Simulation summary

An erbium-for-carbon substitution in 3C-SiC in No. 216 was studied in HSE06 hybrid DFT, where its shortest Er–Si bond length, q = +4 equals 2.46 Å, its Er dopant offset from the lattice site at q = +4 equals 1.01 Å, its shortest Er–Si bond length, q = +3 equals 2.46 Å, its Er dopant offset from the lattice site at q = +3 equals 1.02 Å, its shortest Er–Si bond length, q = +2 equals 2.45 Å and its Er dopant offset from the lattice site at q = +2 equals 0.97 Å.